{"formula": "BaCu2GeSe4", "sg": "P3121", "case": "Nd on Cu's site, in the growth that favours it most", "xc": "r2SCAN+rVV10 with HSE06 band edges", "remark": "further charges may be stable", "formation energy for E_F in the middle of the band gap [eV]": 2.87}